Calculated properties

compound	space group	functional	atomic volume [Å^3/atom]
rhombohedral SnSc2Te	R-3m	PBE	26
Rb2LiFeO4	Cmc21	PBE0	17
orthorhombic La3BN4	Pna2_1	r2SCAN	16
CsMn2(PO4)2	I-4	r2SCAN	18